DFT results

RPBE + dilute-defect thermodynamics run on pentatungsten trisilicide (No. 140), v_Si, Wyckoff multiplicity 4, site symmetry 422 (remark: the same calculation in r2SCAN missed its lab check on diffusion in compounds) finished: apparent defect formation energy at 300 °C, stoichiometric composition = 0.57 eV, effective formation energy at 300 °C with 0.2 at.% excess Si = 1.16 eV, effective formation energy at 300 °C with 0.2 at.% excess W = 0.35 eV
ωB97M-V//ωB97X-D3(BJ) run on Au(PF3) + Cl⁺ dissociation channel of isolated AuCl(PF3)⁺ (remark: not checked against measurements) finished: energy of dissociation at 0 K = 7.31 eV
ωB97M-V/SMD//B3LYP-D4 run on aqueous cleavage of the Si-N bond of Si(NH2)2(OH)-NHSiH3 (a cluster model of silicon nitride) by water (helped by acetic acid), with 3 extra explicit water molecules and 1 M etchant, via an associative route (remark: this method missed its lab check; probably overstates the barrier, as another protonated group would leave first; ωB97M-V's Si-N barriers are far below those from measured etch rates) finished: Gibbs free energy barrier at 25 °C (largest rise from the reactants or any preceding minimum) = 42.7 kJ mol⁻¹, common logarithm of the transition-state theory (TST) rate per bond per second in 1 molar etchant at 25 °C = 5.3
r2SCAN+rVV10 on rescaled rev-vdW-DF2 geometries run on Hf_Al in Al3Ta(110) (Al-terminated, top-plane site) (remark: the same calculation in rev-vdW-DF2 missed its lab check on pure metals) finished: E_sub (Hf replacing Al, solid Hf and Al as references) = 1.43 eV, solute segregation energy (zero at the corresponding site 5.3 Å deep, negative where this site is more stable) = 0.06 eV